Calculated properties

* As2I2Sb2Se5 in C2, monoclinic: HSE06 computed band gap 1.25 eV
* CaO6SrTi2 in Ama2, orthorhombic: HSE06 computed band gap 3.64 eV